Computed values

* SiHCl2_ad on the Si termination of tetragonal WSi2(112) already bearing Br adatoms at an areal density of 6.4 nm⁻², slab cell with a surface area of 1.24 nm²: RPBE//rev-vdW-DF2 (remark: the same calculation in rev-vdW-DF2 missed its lab check on clean surfaces; the surface itself rearranges; the layer rearranges into a higher form than its reference, and a lower one may exist; the layer has a lower arrangement that the search missed) formation energy E_f with respect to gaseous HCl, SiH4 and H2 -0.05 eV
* atomic H adsorbed on Al/Co-terminated CoAl(110) precovered with 4.4 O per nm², 0.91 nm² cell: rev-vdW-DF2 (remark: this method missed its lab check on clean surfaces; the layer rearranges into a lower form than its reference) formation energy with H2(g) as the reference state -0.76 eV, adsorption energy difference from the bare surface (positive if weaker) -0.03 eV
* Rh(100) with adsorbed CH2C(O)CHC(O)O: optB88-vdW//rev-vdW-DF2 (remark: the same calculation in rev-vdW-DF2 missed its lab check) formation energy E_f with respect to gaseous CH4, H2O and H2 3.72 eV
* interstitial O near the interface of amorphous HfO2 on amorphous Al2O3, 1.8 Å into the amorphous HfO2 from interface 1, bonded to 2 Al + 1 O at charge +2, bonded to 4 Al at charge -2, Fermi level at the VBM of amorphous HfO2, against O2 molecules: HSE06 (remark: one site in one model; its depth differs with its charge; not checked against measurements) ΔHf (q = +1) 0.36 eV
* H adatom on Al/Ir-terminated IrAl(110) pre-dosed with CH3 at 7.8 nm⁻², slab cell with a surface area of 1.02 nm²: rev-vdW-DF2 (remark: this method missed its lab check on clean surfaces) formation energy with H2(g) as the reference state -0.38 eV, adsorption energy difference from the bare surface (positive if weaker) 0.24 eV
* atomic H on NbSi2(10-12), Si termination, precovered by 11.7 Si per nm², slab cell with a surface area of 1.53 nm²: r2SCAN+rVV10//rev-vdW-DF2 (remark: the same calculation in rev-vdW-DF2 missed its lab check on clean surfaces; the layer has a lower arrangement that the search missed) formation energy with H2(g) as the reference state -0.73 eV, adsorption energy difference from the bare surface (positive if weaker) -0.18 eV
* interstitial H near the Al2O3–InP(001) interface (In-terminated InP), 0.7 Å into the amorphous Al2O3 from interface 2, the lower cation-terminated (001) face of InP against Al2O3, bonded to 1 O at charge +1, bonded to 1 In at charge -1, Fermi level at the VBM of InP, against H2 molecules: r²SCAN (remark: one site in one model; includes a wider rearrangement of the stack; its depth differs with its charge; not checked against measurements) ΔHf (q = +1) -1.26 eV
* CH3C(O)CC(CH3)O adsorbed on the O-precovered (5.9 nm⁻²), Al/Rh-terminated RhAl(110) surface, slab cell with a surface area of 1.01 nm²: RPBE//rev-vdW-DF2 (remark: the same calculation in rev-vdW-DF2 missed its lab check on clean surfaces; the surface itself rearranges) formation energy E_f with respect to gaseous CH4, H2O and H2 6.44 eV, adsorption energy difference from the bare surface (positive if weaker) 0.05 eV
* interstitial molecular O2 in amorphous indium zinc oxide (In:Zn = 1:1), at a site beside a void where it rests at charge 0 as a triplet O2 molecule, with O bonded to Zn at 2.30 Å, In at 2.46 Å, and O bonded to Zn at 2.47 Å, Fermi level at the conduction band minimum, against O2 gas: HISS (remark: a learned potential made the glass; not checked against measurements, and a related check on crystals missed; without dispersion; one site in one model; includes a lasting rearrangement of the glass) charged-state formation energy (q = -2) -0.69 eV
* SiH2I at Si-terminated MoSi2(112) (tetragonal polymorph) precovered by 2.4 (CH3)3CN per nm², slab cell with a surface area of 1.65 nm²: r2SCAN+rVV10//rev-vdW-DF2 (remark: the same calculation in rev-vdW-DF2 missed its lab check on clean surfaces) formation energy E_f with respect to gaseous SiH4, HI and H2 -1.55 eV
* O vacancy near the SiO2 interface on the polar faces of 4H-SiC (model 3), 5.2 Å into amorphous SiO2 from interface 2, C face (000-1) of 4H-SiC against SiO2, site bonded to 2 Si, EF at the 4H-SiC VBM, O2 molecule reference: r²SCAN (remark: one site in one model; not checked against measurements) ΔHf (q = +1) 6.27 eV, ΔHf (q = 0) 5.98 eV
* SiBrCH3* on Si-terminated ZrSi2(021) (c < a < b): r2SCAN+rVV10//rev-vdW-DF2 (remark: the same calculation in rev-vdW-DF2 missed its lab check) formation energy referenced to gas-phase CH4, SiH4, HBr and H2 -1.66 eV
* As vacancy near the interface of In0.5Al0.5As strained in-plane to the In0.5Ga0.5As(001) lattice, 3.7 Å into the In0.5Ga0.5As from interface 1, at a site bonded to 2 Ga + 2 In, Fermi level at the VBM of In0.5Ga0.5As, against grey As: r²SCAN (remark: one site in one model; not checked against measurements) ΔHf (q = +3) 3.33 eV, ΔHf (q = +1) 2.29 eV, ΔHf (q = 0) 2.80 eV, ΔHf (q = -2) 4.17 eV
* CH2 on EtCp-precovered Mo(110) (2.3 EtCp/nm²), slab cell with a surface area of 1.75 nm²: optB88-vdW//rev-vdW-DF2 (remark: the same calculation in rev-vdW-DF2 missed its lab check on clean surfaces) E_f (vs. CH4(g), H2(g)) 0.37 eV
* CH2OH on Cl-precovered Ir(111) (7.8 Cl/nm²), slab cell with a surface area of 1.03 nm²: RPBE//rev-vdW-DF2 (remark: the same calculation in rev-vdW-DF2 missed its lab check on clean surfaces; the layer rearranges into a higher form than its reference, and a lower one may exist; the search may have missed a lower arrangement of the layer) formation energy E_f with respect to gaseous CH4, H2O and H2 2.45 eV, adsorption energy difference from the bare surface (positive if weaker) 0.84 eV
* near-interfacial O_i defect in an a-HfO2/a-InGa3Zn2O8 stack, a-HfO2, 3.1 Å from interface 1, bonding 1 Hf + 2 O (charge +2) / 4 Hf (charge -2), EF = Ev of a-InGa3Zn2O8, vs. the O2 molecule: HISS (remark: one site in one model; includes a wider rearrangement of the stack; not converged with the cell's size; its depth differs with its charge; not checked against measurements) ΔHf (q = -1) 3.52 eV
* Cu(P(CH3)3)Cp adsorbed on Al-terminated θ-CuAl2(001) precovered with 6.0 C2H5 per nm², slab cell with a surface area of 1.83 nm²: RPBE//rev-vdW-DF2 (remark: the same calculation in rev-vdW-DF2 missed its lab check on clean surfaces; the search may have missed a lower arrangement of the layer) formation energy (against Cu(P(CH3)3)Cp(g)) 0.30 eV
* CHCHN surface species on NiSi(010) with Ni and Si in the outermost layer (axis lengths b < a < c): optB88-vdW//rev-vdW-DF2 (remark: the same calculation in rev-vdW-DF2 missed its lab check) formation energy E_f with respect to gaseous CH4, NH3 and H2 2.01 eV
* near-interfacial O_i defect in an a-ZrO2/a-SiO2 stack, on the a-ZrO2 side, 0.8 Å from interface 1, bonds: 2 O at charge +2, 3 Zr at charge -2, Fermi level at the valence band maximum of a-ZrO2, chemical potential from O2 molecules: HSE06 (remark: one site in one model; the defect moves or rebonds away from this site; not converged with the cell's size; its depth differs with its charge; not checked against measurements) ΔHf (q = -2) 4.46 eV
* nitrogen vacancy (V_N) close to the interface between amorphous Al2O3 and amorphous Si3N4, d = 1.8 Å into a-Si3N4 from interface 2, 3 Si nearest neighbors, EF − EV(a-Si3N4) = 0, N2-molecule chemical potential: HISS (remark: one site in one model; not checked against measurements) ΔHf (q = +3) -1.89 eV, ΔHf (q = +2) -0.05 eV, ΔHf (q = +1) 0.94 eV, ΔHf (q = 0) 4.26 eV, ΔHf (q = -1) 7.73 eV
* near-interfacial Cu_i defect in an a-SiO2/a-InGaZnO4 stack, 0.2 Å into the amorphous InGaZnO4 from interface 2, bonded to 4 O at charge +3, bonded to 2 O at charge +1, Fermi level at the VBM of amorphous InGaZnO4, against fcc Cu: HISS (remark: one site in one model; a hybrid's energy for a metal is a doubtful reference; not checked against measurements) ΔHf (q = +1) -2.65 eV
* CH2C(CH2)NC adsorbed on Ni-terminated δ-Ni2Si(100) (axes b < a < c) precovered with 8.6 SiCl per nm², slab cell with a surface area of 1.05 nm²: optB88-vdW//rev-vdW-DF2 (remark: the same calculation in rev-vdW-DF2 missed its lab check on clean surfaces; the layer has a lower arrangement that the search missed) formation energy E_f with respect to gaseous CH4, NH3 and H2 7.98 eV
* SiH3 adsorbate on Si-terminated NiSi2(111) bearing 15.6 Ni atoms nm⁻², slab cell with a surface area of 1.15 nm²: RPBE//rev-vdW-DF2 (remark: the same calculation in rev-vdW-DF2 missed its lab check on clean surfaces) E_f (vs. SiH4(g), H2(g)) -1.17 eV, adsorption energy difference from the bare surface (positive if weaker) -0.88 eV
* interstitial H near the Al2O3–GaAs(001) interface (As-terminated GaAs), 3.5 Å into the amorphous Al2O3 from interface 2, the lower As-terminated (001) face of GaAs against Al2O3, bonded to 1 O at charge +1, bonded to 1 Al at charge -1, Fermi level at the VBM of GaAs, against H2 molecules: HSE06 (remark: one site in one model; not checked against measurements) ΔHf (q = +1) 0.75 eV, ΔHf (q = -1) 0.30 eV